| Crystal | System | Functional | Remark | E_mix (reference: Ti2Te2P and Zr2Te2P sheets of the same type) [meV/atom] |
|---|---|---|---|---|
| ZrTiTe2P | sheet | LDA | doubtful: it includes the strain energy of another functional's geometry | 27.79 |